Simulation summary

When Co$_{3}$Ni$_{3}$Cu (Cm) is calculated with DFT-PBEsol, the formation energy is 0.04 eV per atom.